According to r2SCAN, Ir₂MnB (No. 160) has a mass density of 15.07 g cm⁻³, an energy above the lowest-energy combination of other phases of 55 meV per atom, an E_coh of 6.25 eV atom⁻¹ and an electronic density of states at the Fermi level N(EF) of 0.38 per eV per atom.
At the r2SCAN level, GaLa₂P (No. 63) shows a cell volume per atom of 28.6 A^3/atom.